Calculated properties

According to MACE-MPA-0 (machine-learned potential), AgAuCd$_{2}$ (space group Pmm2) (remark: without LO-TO splitting) has a highest optical phonon frequency at Γ of 138 cm-1.
At the Stillinger-Weber (force field) level, Cd$_{2}$SSe (space group P$\bar{4}$m2) (uniaxially strained by +2% along [100]) (remark: without LO-TO splitting) shows a highest optical phonon frequency at Γ of 366 cm-1.